Computed values

Q: What does DFT (PBEsol) give for Sc3InGa4N8 (space group P1)?
A: The mean interatomic distance between scandium and its 4 nearest neighbouring atoms is 2.074 angstrom.

Q: What does DFT (PBEsol) give for Sc2GaIn3N6 (space group Cm, #8)?
A: The mean interatomic distance between scandium and its 4 nearest neighbouring atoms is 2.104 angstrom.

Task: estimate the DFT (PBE) result for Sc3GaB2N6 (space group Cm, #8).
Answer: mean interatomic distance between scandium and its 4 nearest neighbouring atoms 2.103 angstrom